Ga₇Te₇₈Se₁₅ glass was studied in r2SCAN with HSE06's shift, where its calculated Tauc gap equals 0.765 eV.
Within r2SCAN+rVV10 with HSE06 band edges, P6₃mc BeO (0001)A/Pnma YScO₃ (110) is found to have a valence offset (film less substrate) of -0.77 eV and a conduction offset (film less substrate) of 2.53 eV.
Within r2SCAN+rVV10, BaGaSr (I4mm) is found to have a quadrupole coupling size (Sr) of 27.5 MHz, a highest NQR line (Sr) of 4.59 MHz, a field gradient Vzz (Ga) of -2.49 ×10²¹ V/m², a field gradient's asymmetry (Ga) of 0.00, a quadrupole coupling size (Ga) of 10.3 MHz and a highest NQR line (Ga) of 5.14 MHz.
Within r2SCAN with HSE06 band edges, lanthanum replacing barium (La_Ba) in tetragonal Ba₂O₆TaY (in the growth environment that most promotes this defect) (remark: further charges may be stable) is found to have a formation energy with Fermi level at valence band top (charge +1) of -3.42 eV.
CeCl₆InMn (P-31c) was studied in r2SCAN+U+rVV10 shifted to the HSE06 gap, where its onset of direct absorption at 1 per μm equals 5.04 eV, its calculated onset above band gap equals 1.05 eV, its onset of direct absorption at 10 per μm equals 6.73 eV, its direct absorption at 589 nm equals 0.00 per μm and its efficiency of an ideal solar cell 0.5 μm thick by direct absorption equals 0.0 %.
Within HSE06 + spin-orbit coupling, holes in Cu2MgSiSeS3 (Cm) is found to have a Seebeck coefficient at 900 K (doping 1e+18 per cm³) of 788 μV/K, a Seebeck coefficient at 900 K (doping 1e+19 per cm³) of 590 μV/K, a Seebeck coefficient at 900 K (doping 1e+20 per cm³) of 394 μV/K and a Seebeck coefficient at 900 K (doping 1e+21 per cm³) of 210 μV/K.
AmO₃Rb₂ (C2/m) was studied in r²SCAN, where its magnetisation equals 0.52 T.
Molybdenum replacing vanadium (Mo_V) in β-AgO₃V (Cm) (2a site (0.42, 0, 0.64), in equilibrium with the host's decomposition products) was studied in r2SCAN with HSE06 band edges, where its formation energy with Fermi level in mid gap equals 0.17 eV.